Simulation summary

MgBaO2(10-10) (P3121, no. 152)
functional: r2SCAN meta-GGA
surface formation energy: 1.1 J/m2

LiFeP2O7 (P21), (011) surface
functional: r2SCAN+U
remark: may be polar
surface formation energy: 0.7 J/m2

SrI2(310) (Pbca, no. 61)
functional: r2SCAN+rVV10
surface formation energy: 0.3 J/m2

AlCo4Fe2Ge(100) (P4/mmm, no. 123)
functional: r2SCAN meta-GGA
surface formation energy: 2.3 J/m2

CsNdTe4 (P4/nbm), (001) surface
functional: r2SCAN+rVV10
surface formation energy: 0.3 J/m2

MoSi2O7(100) (C2, no. 5)
functional: r2SCAN meta-GGA
surface formation energy: 1.1 J/m2

MnCo2Si(001) (Imm2, no. 44)
functional: r2SCAN meta-GGA
surface formation energy: 2.0 J/m2

Fe4NiPd3 (I4/mmm), (100) surface
functional: r2SCAN meta-GGA
surface formation energy: 2.0 J/m2

Co3W(11-23) (P-6m2, no. 187)
functional: r2SCAN meta-GGA
remark: perhaps lowered by a distortion
surface formation energy: 2.2 J/m2

SrLaTiMoO6 (Pmmm), (110) surface
functional: r2SCAN meta-GGA
remark: perhaps lowered by a distortion
surface formation energy: 1.6 J/m2

Zr2AgNaN2S2(001) (Pm, no. 6)
functional: r2SCAN meta-GGA
surface formation energy: 0.4 J/m2

Cu3Au-type Pt3Cr(221)
functional: r2SCAN meta-GGA
surface formation energy: 2.0 J/m2

Cs3SiTe3(010) (C2/m, no. 12)
functional: r2SCAN meta-GGA
surface formation energy: 0.2 J/m2

CuIrNb(013) (Pnma, no. 62)
functional: r2SCAN meta-GGA
surface formation energy: 2.5 J/m2

TaNiB (P-62m), (10-10) surface, no spin
functional: r2SCAN meta-GGA
surface formation energy: 3.4 J/m2

YPaIr (Pnma), (103) surface
functional: r2SCAN meta-GGA
surface formation energy: 1.4 J/m2

Fe3La2O7(010) (P21, no. 4)
functional: r2SCAN meta-GGA
remark: may be polar
surface formation energy: 1.1 J/m2

Rb3AsTeS3(001) (Pnma, no. 62)
functional: r2SCAN meta-GGA
surface formation energy: 0.2 J/m2

BiSnHgSr2Li(11-24) (P3m1, no. 156)
functional: r2SCAN meta-GGA
surface formation energy: 0.6 J/m2

TeO3(100) (Im-3, no. 204)
functional: r2SCAN meta-GGA
surface formation energy: 1.4 J/m2

KMgSb (P4/nmm), (001) surface
functional: r2SCAN meta-GGA
surface formation energy: 0.1 J/m2

Hg2CuPtPd2(111) (P4mm, no. 99)
functional: r2SCAN meta-GGA
surface formation energy: 1.2 J/m2

MoCuO4-III(11-1) (P-1, no. 2)
functional: r2SCAN meta-GGA
surface formation energy: 0.4 J/m2

Ba3SiB4F22(001) (P1, no. 1)
functional: r2SCAN meta-GGA
surface formation energy: 0.2 J/m2

Ni3Sn-type SnMn3(21-30)
functional: r2SCAN meta-GGA
surface formation energy: 1.2 J/m2

BaSbAs2(001) (C2/m, no. 12)
functional: r2SCAN+rVV10
surface formation energy: 0.5 J/m2

CaSrSi(101) (Pnma, no. 62)
functional: r2SCAN meta-GGA
surface formation energy: 0.8 J/m2

Au4MgCs2(011) (Pnma, no. 62)
functional: r2SCAN meta-GGA
surface formation energy: 0.3 J/m2

zincblende BP(331) (F-43m, no. 216)
functional: r2SCAN meta-GGA
remark: may be polar
surface formation energy: 2.4 J/m2

Cr4CuGdS8(100) (F-43m, no. 216)
functional: r2SCAN meta-GGA
remark: may be polar
surface formation energy: 0.6 J/m2

Fe8NbZr2Sc(10-11) (P3m1, no. 156)
functional: r2SCAN+rVV10
surface formation energy: 2.7 J/m2

LiBa2AlB2F14(10-11) (R3, no. 146)
functional: r2SCAN meta-GGA
surface formation energy: 0.4 J/m2